- dissociation of adsorbed CH3CH2OH into adsorbed CH3CHOH and H on Cl-precovered Mo(110) (8.9 Cl atoms per nm²), slab cell with a surface area of 1.12 nm²: r2SCAN+rVV10//rev-vdW-DF2 (remark: the same calculation in rev-vdW-DF2 missed its lab check on clean surfaces' barriers; the layer rearranges into a higher form than its reference, and a lower one may exist; an adsorbed state may be short-lived; only an estimate, as no saddle converged) reverse activation energy relative to the separately adsorbed products 0.33 eV
- the reaction CH3CH2OH* → CH3CHOH* + H* on Rh(111) precovered with 1.9 (MeCp) per nm², 1.57 nm² cell: RPBE//rev-vdW-DF2 reverse activation energy relative to the separately adsorbed products 0.52 eV
- reaction Ru(Cp)* → Ru(cyclo[CCHCHCHCH])* + H* on Ru(0001) precovered with 3.9 O per nm², slab cell with a surface area of 1.02 nm²: RPBE//rev-vdW-DF2 (remark: an adsorbate's ring lies on the surface, and has nearly left its metal; the top lies below the separated reactants or products) reverse activation energy relative to the separately adsorbed products -0.01 eV